{"formula": "bare NiSi(010), in the setting Pnma, whose b is the shortest axis", "case": "surface Ni atom (bonded to 4 Si, and to C of the adsorbate; level with the adsorbate-free surface's top heavy atom) beside reacted acetic acid (split into C2H3O (on Ni and Si) and OH (on Si)), coverage 0.89 per nm²", "xc": "r2SCAN ΔSCF on r2SCAN+rVV10 geometries", "remark": "its lab check passed, but had no case like this; the thin slab distorts; the surface is metastable, as it has a lower form; other products may be lower", "core-level Ni 2p3/2 binding-energy shift (relative to the substrate's own line) [eV]": -0.78, "initial-state part of the Ni 2p3/2 shift (relative to the substrate's own line) [eV]": -0.80, "final-state (screening) part of the Ni 2p3/2 shift (relative to the substrate's own line) [eV]": 0.02}